Simulation summary

Task: estimate the GGA-PBEsol result for Fe on Ta's site at the 1/2⟨111⟩ edge dislocation in Ta (space group Im-3m) (Burgers vector 1/2⟨111⟩, line along ⟨112⟩, glide plane (110), one defect per 8.0 Å of line).
Answer: distance between Fe and its closest neighboring atom in the bulk 2.75 angstrom and net charge on the iron atom from Löwdin population analysis, in the bulk 0.37 e